DFT results

(tert-butylimido)tris(dimethylamido)tantalum adsorbed on a full inhibitor layer of (dimethylamino)trimethylsilane (bound by SiMe3(NMe2) + H* → SiC3H9* + C2H7N; 0.7 per nm²) on methylated amorphous SiO2 (a model of SiOCH), with 2.8 Si-CH3 and 1.4 OH per nm² (1.45 nm² cell, gas at 10 Pa) was studied in transition-state theory on rev-vdW-DF2//r2SCAN+rVV10 (remark: not checked against measurements; one patch of a glass that a learned potential made; the slab may have a lower form; with estimated vibrations), where its log10 of the equilibrium fractional coverage by the intact molecule, ignoring reactions (250 °C) equals -8.5.